Q: What does r²SCAN give for ScPtAl4Ge2 [R-3m]?
A: The avg. Bader vol. (Sc) is 12.2 Å^3, the avg. Bader vol. (Pt) is 39.3 Å^3, the avg. Bader vol. (Al) is 7.5 Å^3 and the avg. Bader vol. (Ge) is 33.5 Å^3.

Task: estimate the r²SCAN result for Sr3Ni4Ga2 [C2/m].
Answer: avg. Bader vol. (Sr) 20.5 Å^3, avg. Bader vol. (Ni) 20.6 Å^3 and avg. Bader vol. (Ga) 22.0 Å^3

Q: What does r²SCAN give for Pt2SnGe2 [C2/m]?
A: The avg. Bader vol. (Pt) is 21.6 Å^3, the avg. Bader vol. (Sn) is 19.7 Å^3 and the avg. Bader vol. (Ge) is 16.0 Å^3.

Q: What does r2SCAN+rVV10 give for C10H12N2 [Cc]?
A: The avg. Bader vol. (C) is 10.0 Å^3, the avg. Bader vol. (H) is 6.1 Å^3 and the avg. Bader vol. (N) is 14.7 Å^3.

Task: estimate the r2SCAN+rVV10 result for Sr4Te3I2 [C2/m].
Answer: avg. Bader vol. (Sr) 20.7 Å^3, avg. Bader vol. (Te) 56.2 Å^3 and avg. Bader vol. (I) 56.2 Å^3

Task: estimate the r²SCAN result for Cu2InVS4 [Ama2].
Answer: avg. Bader vol. (Cu) 13.2 Å^3, avg. Bader vol. (In) 31.9 Å^3, avg. Bader vol. (V) 9.3 Å^3 and avg. Bader vol. (S) 28.0 Å^3

Task: estimate the r²SCAN result for Rh2Pd3Pt3 [Pmmm].
Answer: avg. Bader vol. (Rh) 14.1 Å^3, avg. Bader vol. (Pd) 14.0 Å^3 and avg. Bader vol. (Pt) 16.2 Å^3

Task: estimate the r²SCAN result for NbRhGa [P-62m].
Answer: avg. Bader vol. (Nb) 13.9 Å^3, avg. Bader vol. (Rh) 17.8 Å^3 and avg. Bader vol. (Ga) 14.1 Å^3

Q: What does r²SCAN give for YMnAl [Pnma]?
A: The avg. Bader vol. (Y) is 17.1 Å^3, the avg. Bader vol. (Mn) is 22.7 Å^3 and the avg. Bader vol. (Al) is 24.3 Å^3.

Q: What does r2SCAN+U give for ScCrO3 (scandium chromite) [Pnma]?
A: The avg. Bader vol. (Sc) is 8.4 Å^3, the avg. Bader vol. (Cr) is 7.4 Å^3 and the avg. Bader vol. (O) is 11.3 Å^3.

Task: estimate the r²SCAN result for MnPd7As2Te2 [I4/mmm].
Answer: avg. Bader vol. (Mn) 11.1 Å^3, avg. Bader vol. (Pd) 17.6 Å^3, avg. Bader vol. (As) 19.5 Å^3 and avg. Bader vol. (Te) 26.7 Å^3

Q: What does r²SCAN give for Zr4CoAg [P4/mcc]?
A: The avg. Bader vol. (Zr) is 19.2 Å^3, the avg. Bader vol. (Co) is 19.4 Å^3 and the avg. Bader vol. (Ag) is 23.0 Å^3.